Calculated properties

1. a-WSi (atomic ratio W:Si = 80:20): r²SCAN (remark: a learned potential made the glass) ρ 16.251 g cm⁻³, average coordination number 12.443, average nearest-neighbor bond length 2.821 angstrom, per-atom formation energy 0.229 eV/atom
2. amorphous Al2O3, O vacancy: HSE (remark: this method failed its lab check; a learned potential made the glass; often metastable) standard deviation of the (0/-1) trap level above E_V among sites 0.24 eV